compound	space group	method	result
La4P3Se	No. 65	r²SCAN+rVV10	resistivity times mean free path along worst axis 31.3 ×10⁻¹⁶ Ω m²
Fe2RhPd	No. 123	r2SCAN	absorption of a small sphere in water (400 to 700 nm) 11 μm²/μm³; absorption of a small sphere in water (700 to 1350 nm) 5.7 μm²/μm³
Ca4Pd3Bi8	No. 115	r²SCAN+rVV10	states at the Fermi level per eV per atom of its element (Ca 3d) 0.36; states at the Fermi level per eV per atom of its element (Pd 4d) 0.30; states at the Fermi level per eV per atom of its element (Bi 6s) 0.021; states at the Fermi level per eV per atom of its element (Bi 6p) 0.63
Ba3CrSn2O9	No. 12	r²SCAN+U	distance to the next valence band of its spin 0.01 eV
Sc5Ni2Pd	No. 140	r2SCAN	interband ε2 (0.5 eV) 88; interband ε2 (0.75 eV) 57; interband ε2 (1 eV) 44; interband ε2 (1.25 eV) 34; interband ε2 (1.5 eV) 23; interband ε2 (2 eV) 15
Nd2ReC2	No. 62	r2SCAN	mean Bader basin volume (Nd) 19.7 Å³; mean Bader basin volume (Re) 22.1 Å³; mean Bader basin volume (C) 15.1 Å³
Cu2CrTi3S8	No. 166	r2SCAN	resistivity times mean free path along worst axis 91.8 ×10⁻¹⁶ Ω m²; spin polarisation of current 48 %
CsSrNbSe4	No. 11	r²SCAN with spin–orbit coupling	r2SCAN gap with the coupling 1.95 eV
La8SnSb3Te4	No. 166	r²SCAN+rVV10	electrons per atom (filled shells, La 5d) 2.1; electrons per atom (filled shells, La 4f) 0.2; band centre from the Fermi level (filled shells, La 4f) -1.98 eV; electrons per atom (filled shells, Sn 5s) 1.3; band centre from the Fermi level (filled shells, Sn 5s) -6.92 eV; electrons per atom (filled shells, Sn 5p) 3.0
SrPtZn	No. 62	r2SCAN	plasma frequency 4.13 eV; rms Fermi velocity 6.86 ×10⁵ m/s; resistivity times mean free path 20.6 ×10⁻¹⁶ Ω m²; lowest plasma frequency 3.77 eV; highest plasma frequency 4.58 eV; resistivity times mean free path along best axis 16.9 ×10⁻¹⁶ Ω m²
La6SnBi	No. 123	r2SCAN	nearest neighbours (La–La) 3.55 Å; nearest neighbours (La–Sn) 3.55 Å; nearest neighbours (La–Bi) 3.57 Å
ZrPd2Pt8	No. 12	r2SCAN	shear modulus 71.9 GPa; Young's modulus 196 GPa; Poisson ratio 0.36; density 18 g/cm³; hydrostatic bulk modulus 235 GPa; universal anisotropy index 0.77